Calculations on sulvanite-type copper vanadium selenide with DFT (r2SCAN) yield a lowest formation energy of an AB + BA antisite defect pair of 2.53 eV.

With DFT (r2SCAN), we obtain for a (111)-oriented surface of ScHfRh2 in Fm-3m, #225 a vacuum work function of 3.30 eV.